[DFT (PBE)] PtRb2Si2 (space group P-3m1, trigonal): formation energy = -0.04 eV per atom